DFT results

## Ag8P (#139)
DFT (r2SCAN) results
mean atomic volume: 17.1 Å³/atom

## SrSi7P10 (#1)
hybrid DFT (HSE06) results
E_form: -0.32 eV per atom

## Sn3SbBi3 (#2), neutral Bi_i defect, 28-atom host supercell
DFT (LDA) results
average DOS within approximately ±0.4 eV of the Fermi level: 0.529 states/eV per atom

## CsLi2BiBr6 (#148), Na_Li defect, 1 of 6 replaced
hybrid DFT (HSE06) results
calculated widest band gap in the vicinity of the Fermi level: 4.257 eV
calculated HOMO-LUMO gap: 4.257 eV

## InGaSSe (#160), Cd_Ga defect (next to 1 In and 3 Se), 1 of 8 replaced
r2SCAN+D3(BJ) results
unit cell dimension a: 3.839 Å
c-axis length: 47.85 Å
average distance from the dopant site to its 4 nearest neighbors: 2.633 Å
relative change in mean atomic volume: 0.473 %

## CaCu8As4 (I4/m)
SevenNet-0 (machine-learned potential) results
mean atomic volume: 15.9 Å³/atom

## 2H-SnS2 (P-3m1)
PBEsol+D3 results
directional harmonic mean hole mass ⟨1/mh*⟩⁻¹: 0.561 m0

## LaPdGe2 (#63)
DFT-PBEsol results
lowest ω_opt(Γ) (< 0 if imaginary): 56.97 1/cm

## PtPd2Ni5Ge8 (#6)
DFT (r2SCAN) results
average DOS within approximately ±0.4 eV of the Fermi level: 0.300 states/eV per atom

## La2Ni2O5 (C2/c), Cl substituting for O (4-fold site), 1 in 20
hybrid DFT (HSE06) results
calculated widest band gap in the vicinity of the Fermi level: 1.612 eV
calculated HOMO-LUMO gap: 0.000 eV
M_tot per cell: 7 Bohr magnetons
maximum spin magnetic moment on a single atom: 1.646 Bohr magnetons

## LaPtNi2 (C2/m), neutral La vacancy (20-fold site), 36-atom cell
r2SCAN+rVV10 results
average DOS within approximately ±0.4 eV of the Fermi level: 0.694 states/eV per atom
spin polarization near the Fermi level: -34.34 %
M_tot per cell: 5.758 Bohr magnetons
maximum spin magnetic moment on a single atom: 0.536 Bohr magnetons

## Au2Cu3Al2 (001) surface (#12), d_slab = 18.9 Å
hybrid DFT (HSE06) results
remark: doubtful: it includes the strain energy of another functional's geometry
specific surface energy: 1.29 J m⁻²